## magnesium boronitride (Mg3BN3) (P6_3/mmc), Zn-on-B substitution, 1/8 substitution
AM05 results
total spin moment ms of the cell: 0.998 Bohr magnetons
maximum local spin moment: 0.097 Bohr magnetons

## NaAgClBr (R3m, #160), Br_Cl⁰ defect, 28-atom cell, chemical potentials of the pure elements
PET-OMat-S (machine-learned potential) results
E_form: 0.42 eV

## HfSn3S8 (R-3m)
r²SCAN results
lattice parameter a: 7.386 Å
c-axis lattice parameter: 18.04 Å

## Pb4SnS3Te2 (I4mm), (010) surface, 12.5 Å film
r²SCAN results
average nearest-neighbor distance: 2.822 Å
slab thickness d between the centres of the outermost atoms: 9.885 Å
shortest nearest-neighbor distance: 2.705 Å

## zinc-blende SiGe(110) surface, 5.9 Å slab, dangling bonds saturated with H
revTPSS results
remark: doubtful: it includes the strain energy of another functional's geometry
surface energy referenced to the bulk and molecular H₂: 0.242 J/m²

## zinc-blende BP (F-43m), (110) surface, 9.6 Å film
PBE results
conduction band minimum below the vacuum level: 5.10 eV

## WMo₃C₄ (Pmm2, #25), V_Mo⁰ defect (site 2 of 2), 32-atom cell, chemical potentials of the pure elements
PBE results
E_form: 6.01 eV

## CrSBr (Pmmn, #59), nanosheet, 1 layer thick
rSCAN results
conduction band minimum below the vacuum level: 5.54 eV